compound	space group	method	result
Cr2TiZrGe2	P-62m, No. 189	r2SCAN	ρ 6.71 g/cc; energy relative to competing phases 64 meV per atom; energy of cohesion 4.67 eV/atom; total DOS at the Fermi energy 0.42 per eV per atom
OsCa3LiO6	R-3c, No. 167	r2SCAN	ρ 5.17 g/cc; energy relative to competing phases -27 meV per atom; energy of cohesion 5.52 eV/atom
PtI2Br2	Cmmm	r2SCAN+rVV10	ρ 6.76 g/cc; energy relative to competing phases -16 meV per atom; energy of cohesion 2.66 eV/atom
CoTi2Te5	P-3m1	r2SCAN+rVV10	ρ 6.43 g/cc; energy relative to competing phases 19 meV per atom; energy of cohesion 4.06 eV/atom; total DOS at the Fermi energy 0.47 per eV per atom
VMg4O5	R-3m, No. 166	r2SCAN+U	ρ 4.01 g/cc; energy relative to competing phases 0 meV per atom
CoScVS4	C2/m	r2SCAN+rVV10	ρ 3.84 g/cc; energy relative to competing phases 230 meV per atom; energy of cohesion 4.94 eV/atom; total DOS at the Fermi energy 0.21 per eV per atom
Sn2InCuSiN4	P2_1/c, No. 14	r2SCAN+rVV10	ρ 6.07 g/cc; energy relative to competing phases 135 meV per atom; energy of cohesion 4.45 eV/atom
ordered Sn0.7Ge0.3	P2_1, No. 4	r2SCAN	ρ 5.57 g/cc; energy relative to competing phases 44 meV per atom; energy of cohesion 3.40 eV/atom; total DOS at the Fermi energy 0.01 per eV per atom